Computed values

We ran ωB97X-D3(BJ) on gaseous InH3(NCMe)⁻ (doublet, in loosely held pieces, anion of: (acetonitrile)trihydridoindium) and found that its shortest indium–hydrogen distance is 1.775 Å and its In–N distance is 6.299 Å.
When gaseous InH3(PH3)⁻ (doublet, in loosely held pieces, anion of: trihydrido(phosphine)indium) is calculated with ωB97X-D3(BJ), the shortest indium–hydrogen distance is 1.787 Å and the In–P distance is 4.060 Å.
We ran ωB97X-D3(BJ) on gaseous InH3(OH2)⁻ (doublet, in loosely held pieces, anion of: aquatrihydridoindium) and found that its shortest indium–hydrogen distance is 1.778 Å and its In–O distance is 3.610 Å.